Calculated properties

The reaction O-H* + SiMe3(NMe2) → O-SiMe3* + HNMe2 (SiMe3(NMe2) = (dimethylamino)trimethylsilane) on methylated amorphous SiO2 (a model of SiOCH), with 2.8 Si-CH3 and 1.4 OH per nm² (1.45 nm² cell) was studied in r2SCAN+rVV10 (remark: one patch of a glass that a learned potential made; the slab may have a lower form), where its dTS(H–N) of the bond formed in the reaction equals 1.05 Å, its dTS(Si–O) of the bond formed in the reaction equals 2.31 Å, its dTS(O–H) of the bond cleaved in the reaction equals 1.65 Å, its dTS(Si–N) of the bond cleaved in the reaction equals 1.90 Å, its lower bound on ν_imag of the transition state equals 86 cm-1 and its ZPE(TS) − ZPE(separated reactants) equals 0.12 eV.
An O atom (of a hydroxyl; neighbours Ga at 1.97 Å (which has 5 O), In at 2.14 Å (5 O); H at 0.987 Å; 0.99 Å from the defect) at an O vacancy holding two H (charge +2; as one H on metal and a hydroxyl; the missing O was bonded to 3 In and 1 Zn; nearest metals In at 2.1 Å, In at 2.1 Å, In at 2.6 Å, Zn at 2.7 Å and Ga at 3.2 Å) in melt-quenched amorphous InGaZnO4 (quench rate 3 K/ps) was studied in LAK ΔSCF on r2SCAN geometries (remark: a learned potential made the glass; without the cell's charged background, about 0.2 eV higher per unit of positive charge), where its O 1s core-level shift (CLS) from the mean O binding energy in the pristine film equals 1.30 eV.
B1-phase AlN with Zn occupying 25% and W occupying 8.33% of cation sites (stress-free, Al32Zn12W4N48 SQS supercell, one configuration) was studied in r²SCAN (remark: the same calculation in r2SCAN+rVV10 missed its lab check), where its relative energy with respect to the wurtzite phase equals 340.5 meV per formula unit.
Within harmonic transition-state theory on RPBE//rev-vdW-DF2, the reaction CH3C(CH)NCCH* → CH3C(C)NCCH* + H* on Co/Si-terminated CoSi(100) is found to have a base-10 logarithm of the forward reaction rate constant in s⁻¹ at 200 °C of -1.1, a base-10 logarithm of the forward reaction rate constant in s⁻¹ at 300 °C of 1.4, a base-10 logarithm of the forward reaction rate constant in s⁻¹ at 400 °C of 3.2 and a common logarithm of the rate constant of the back reaction in s⁻¹ per site, at 300 °C and unit coverages of 8.1.